Task: estimate the r²SCAN+rVV10 result for zinc blende ZnO with Li on 8.33% of the cation sites and Y on 8.33% of the cation sites (stress-free, one quasi-random Zn40Li4Y4O48 cell) (remark: the same calculation in HSE06 missed its lab check).
Answer: calculated band gap (counting any defect levels) 1.4 eV

Q: What does LDA give for a (100) superlattice of anatase TiO2 and SiO2 (2 and 2 cation planes in turn, stress-free, space group P2/m) (remark: not checked against measurements)?
A: The calculated band gap is 3.0 eV.

Task: estimate the HSE06 on r²SCAN+rVV10 geometries result for anatase-phase TiO2 in which 2 In and 1 Mo replace Ti atoms in a cell of 16 formula units (minimum-energy configuration among those examined, symmetry C2, at zero applied stress) (remark: not checked against measurements).
Answer: calculated band gap 3.7 eV

Task: estimate the HSE06 on r²SCAN+rVV10 geometries result for monolayer ZrSSe on monolayer ZrS2, Se-Zr-S from the bottom, in AbC AbC stacking (stacking written from the bottom layer up, anion sites capitalized, lattice mismatch fully accommodated by strain) (remark: not checked against measurements).
Answer: calculated band gap 1.3 eV

Task: estimate the HSE06 on r²SCAN+rVV10 geometries result for a 5-layer stack of InSe in AbbA CaaC AbbA BccB CaaC stacking (stacking written from the bottom layer up, anion sites capitalized) (remark: not checked against measurements).
Answer: calculated band gap 1.4 eV

Q: What does HSE06 on r²SCAN+rVV10 geometries give for B4 ZnO with 8.33% Se occupancy of the anion site (zero stress, Zn48O44Se4 supercell, homogeneous polarization switching via the layered hexagonal phase)?
A: The calculated band gap (at the transition state) is 2.3 eV.

Q: What does r²SCAN give for polar orthorhombic (Pca21) ZrO2 with Al on 6.25% of the cation sites and compensating vacancies on 1.56% of the O sites, with the dopants filling adjacent cation planes in turn, normal to the polar phase's c axis (stress-free, Zr30Al2O63 cell) (remark: not checked against measurements)?
A: The calculated band gap (counting any defect levels) is 4.4 eV.

Q: What does HSE06 on r²SCAN+rVV10 geometries give for layered hexagonal (held flat) GaN with Mg on 8.33% of the cation sites and Zr on 8.33% of the cation sites (clamped to the wurtzite phase's (0001) plane at 0% biaxial strain, one quasi-random Ga40Mg4Zr4N48 cell) (remark: this method missed its lab check)?
A: The calculated band gap (counting any defect levels) is 2.9 eV.

Q: What does r²SCAN give for zirconium-doped wurtzite Zn0.67Mg0.33O (2.08% of the cation sites) with 2.08% compensating cation vacancies (no applied stress, one SQS realization with cell contents Zn30Mg16ZrO48) (remark: the same calculation in HSE06 missed its lab check)?
A: The calculated band gap (counting any defect levels) is 1.9 eV.

Q: What does HSE06 on r²SCAN+rVV10 geometries give for Y- and H-doped o-HfO2 (Pca2₁), Y on 6.25% of cation sites and H on 3.12% of anion sites (no applied stress, one SQS realization with cell contents Hf30Y2O62H2) (remark: not checked against measurements)?
A: The calculated band gap (counting any defect levels) is 6.0 eV.

Task: estimate the HSE06 on r²SCAN+rVV10 geometries result for Sc-doped polar orthorhombic HfO2 (Pca2₁) with Sc on 6.25% of cation sites and charge-compensating vacancies on 1.56% of O sites (0% biaxially strained (111) film, disorder represented by a single Hf30Sc2O63 SQS, concerted polarization flip, polar and spacer layers exchanging roles).
Answer: calculated band gap (at the transition state) 5.7 eV

Task: estimate the DD-PBE0 on r²SCAN+rVV10 geometries result for a perovskite-type SrZrO3/BaZrO3 superlattice with (110) interfaces (P42/nmc phase, 1/1 cation-layer periodicity, no external stress) (remark: not checked against measurements).
Answer: calculated band gap 5.3 eV

Q: What does HSE06 on r²SCAN+rVV10 geometries give for polar orthorhombic (Pca21) Hf0.5Zr0.5O2 with Mg on 3.12% of the cation sites and W on 3.12% of the cation sites (stress-free, one quasi-random Hf15Zr15MgWO64 cell) (remark: not checked against measurements)?
A: The calculated band gap (counting any defect levels) is 3.9 eV.

Task: estimate the HSE06 on r²SCAN+rVV10 geometries result for zinc blende GaN with Sb on 16.7% of the cation sites (stress-free, one quasi-random Ga40Sb8N48 cell) (remark: this method missed its lab check).
Answer: calculated band gap (counting any defect levels) 1.2 eV

Task: estimate the DD-PBE0 on r²SCAN+rVV10 geometries result for a perovskite (BaTiO3)_8 cell with Sc occupying 1 and Nb occupying 1 of the Ti positions (space group Cm, lowest-energy configuration sampled, fully relaxed at zero pressure) (remark: not checked against measurements).
Answer: calculated band gap 3.5 eV

Q: What does HSE06 on r²SCAN+rVV10 geometries give for (Li, Hf) co-doped layered hexagonal AlN with 12.5% Li and 25% Hf on the cation sites, layers held flat (no applied stress, one SQS realization with cell contents Al30Hf12Li6N48) (remark: this method missed its lab check)?
A: The calculated band gap (counting any defect levels) is 2.6 eV.

Task: estimate the HSE06 on r²SCAN+rVV10 geometries result for polar orthorhombic (Pca21) HfO2 with La on 6.25% of the cation sites, compensating vacancies on 1.56% of the O sites and uncompensated vacancies on 1.56% of the O sites (stress-free, one quasi-random Hf30La2O62 cell, uniform polarization reversal with the polar and spacer layers swapping roles) (remark: an electronic state is unsure).
Answer: calculated band gap (at the transition state) 1.7 eV

Task: estimate the rev-vdW-DF2 with spin-orbit coupling result for a 6-layer stack of WSe2 in AbA BcB CaC AbA CaC AbA stacking (stacking written from the bottom layer up, anion sites capitalized) (remark: not checked against measurements).
Answer: calculated band gap 0.9 eV

Q: What does HSE06 on r²SCAN+rVV10 geometries give for wurtzite ZnO alloyed with Li and In at 25% and 25% of the cation sites, respectively (unstressed, one Zn24Li12In12O48 SQS, uniform polarity inversion across the flat-layer hexagonal state)?
A: The calculated band gap (at the transition state) is 1.8 eV.

Q: What does HSE06 give for w-BeO:Zn with Zn at 25% of cation sites (no applied stress, one SQS realization with cell contents Be36Zn12O48) (remark: this method missed its lab check)?
A: The calculated band gap (counting any defect levels) is 5.9 eV.

Task: estimate the DD-PBE0 on r²SCAN+rVV10 geometries result for a perovskite (BaTiO3)_8 cell with Mg occupying 1 and W occupying 1 of the Ti positions (space group Cm, lowest-energy configuration sampled, fully relaxed at zero pressure) (remark: not checked against measurements).
Answer: calculated band gap 3.1 eV

Q: What does HSE06 on r²SCAN+rVV10 geometries give for polar orthorhombic (Pca21) Hf0.5Zr0.5O2 with Ba on 3.12% of the cation sites and compensating vacancies on 1.56% of the O sites ((001) film at -2% biaxial strain, one quasi-random Zr16Hf15BaO63 cell, uniform polarization reversal with oxygen crossing the cation planes, through Pbcm)?
A: The calculated band gap (at the transition state) is 5.2 eV.

Task: estimate the HSE06 on r²SCAN+rVV10 geometries result for oxygen-deficient tetragonal Hf0.5Zr0.5O2 (P42/nmc), 3.12% of O sites vacant with no charge compensation (in-plane lattice fixed to the polar phase's (111) plane at 0% biaxial strain, most stable orientation of this phase, one Hf16Zr16O62 special quasirandom structure) (remark: not checked against measurements).
Answer: calculated band gap (counting any defect levels) 1.9 eV

Q: What does DD-PBE0 on r²SCAN+rVV10 geometries give for perovskite-type SrZrO3 in which magnesium replaces 1 of the strontium atoms in 8 formula units (unstressed, space group Pm) (remark: not checked against measurements)?
A: The calculated band gap is 5.8 eV.

Task: estimate the r²SCAN+rVV10 result for a H-MoTe2 monolayer on a polar monolayer of CuBiP2S6 (√3×√3 on 1×1 cells, rotated by 30°, the polar layer strained to fit, the polar layer's dipole towards H-MoTe2, which lies on its side with the Cu) (remark: not checked against measurements).
Answer: calculated band gap 1.2 eV

Task: estimate the GGA-PBEsol result for an AgGaP2S6 monolayer isostructural with monolayer CuInP2S6 (energy-minimized from a polar starting model) (remark: not checked against measurements; it has no polar well).
Answer: calculated band gap 1.4 eV

Task: estimate the HSE06 on r²SCAN+rVV10 geometries result for polar orthorhombic (Pca21) ZrO2 with Mg on 6.25% of the cation sites and compensating vacancies on 3.12% of the O sites ((111) film at 0% biaxial strain, one quasi-random Zr30Mg2O62 cell, uniform polarization reversal with oxygen crossing the cation planes, through Pbcm).
Answer: calculated band gap (at the transition state) 4.6 eV

Task: estimate the r²SCAN+rVV10 result for polar orthorhombic (Pca21) HfO2 with Y on 3.12% of the cation sites and F on 1.56% of the anion sites (stress-free, one quasi-random Hf31YO63F cell) (remark: not checked against measurements).
Answer: calculated band gap (counting any defect levels) 5.0 eV

Q: What does HSE06 on r²SCAN+rVV10 geometries give for Pca2₁ ZrO2:N (3.12% anion-site substitution, 1.56% of O sites vacant for charge compensation) ((111) film at +2% biaxial strain, Zr32O61N2 cell, lowest unconstrained path found for polarization reversal in 32 formula units)?
A: The calculated band gap (at the transition state) is 4.8 eV.

Q: What does r²SCAN+rVV10 give for Y-doped monoclinic HfO2 (P21/c) with Y on 12.5% of cation sites and charge-compensating vacancies on 3.12% of O sites (in-plane lattice fixed to the polar phase's (001) plane at +2% biaxial strain, most stable orientation of this phase, one Hf28Y4O62 special quasirandom structure) (remark: not checked against measurements)?
A: The calculated band gap (counting any defect levels) is 4.2 eV.

Q: What does HSE06 give for La- and Cl-doped o-ZrO2 (Pca2₁), La on 6.25% of cation sites and Cl on 3.12% of anion sites (no applied stress, one SQS realization with cell contents Zr30La2O62Cl2) (remark: not checked against measurements)?
A: The calculated band gap (counting any defect levels) is 5.4 eV.

Task: estimate the HSE06 on r²SCAN+rVV10 geometries result for rock-salt MgO co-substituted with 1 Al at Mg sites and 1 N at O sites in 16 formula units (lowest-energy config. found, stress = 0, SG I4mm) (remark: not checked against measurements).
Answer: calculated band gap 5.4 eV